Simulation summary

Q: What does r2SCAN+U give for HoCrO4Br in P-1 (temperature: 300)?
A: The lattice thermal conductivity along c at 300 K by the Boltzmann equation in r2SCAN+U is 2.21 W/(m K).

Task: estimate the r2SCAN+U result for PdV2O6 in P-1, No. 2 (temperature: 300).
Answer: lattice thermal conductivity along c at 300 K by the Boltzmann equation in r2SCAN+U 7.32 W/(m K)

Task: estimate the r2SCAN+U result for MgZnNi3O8 in R3m, No. 160 (temperature: 300).
Answer: lattice thermal conductivity along c at 300 K by the Boltzmann equation in r2SCAN+U 16.66 W/(m K)

Q: What does r2SCAN+U give for NaCuO2 in C2/m, No. 12 (temperature: 300, grain: 20)?
A: The lattice thermal conductivity along c at 300 K by the Boltzmann equation in r2SCAN+U is 7.41 W/(m K).

Task: estimate the r2SCAN+U result for antiferrodistortive SrTiO3 (temperature: 300).
Answer: lattice thermal conductivity along c at 300 K by the Boltzmann equation in r2SCAN+U 6.11 W/(m K)
As measured, SrTiO3 (cubic, Pm-3m) has a thermal conductivity of 12 W/(m K).

Q: What does r2SCAN+U+rVV10 give for pseudobrookite Sc2TiO5 (temperature: 300)?
A: The lattice thermal conductivity along c at 300 K by the Boltzmann equation in r2SCAN+U is 12.08 W/(m K) and the rise in the lattice thermal conductivity in r2SCAN+U with dispersion forces at 300 K with one isotope of each element is 0.15 %.